Formula	System	Method	Remark	Result
clean GaN(10$\bar{1}$0)	surface N atom (bonded to 3 Ga, and to Pt of the adsorbate; 0.1 Å above the adsorbate-free surface's top heavy atom) beside reacted Pt(MeCp)Me3 (split into C8H13Pt (on Ga and N) and CH3 (on Ga)), coverage = 1.01/nm2	HSE06 ΔSCF on r2SCAN+rVV10 geometries	its lab check passed, but had no case like this; other products may be lower	N 1s BE (vs. E$_{vac}$ of the adsorbate-free surface, one-point calibration to experiment) 401.29 eV; ΔE$_B$(N 1s) relative to the substrate line -0.50 eV
GaAs(110) + 13.3 Cl/nm² (adsorbed on the bare surface)	removal of one surface atom as AsCl3(g), 1.35 nm^2 surface supercell	r2SCAN+rVV10	not checked against measurements; a rebuilt layer, which a real surface needn't reach; an upper bound	E$_{rem}$, lowest value among the sites found, any ligands sourced from the surface 3.08 eV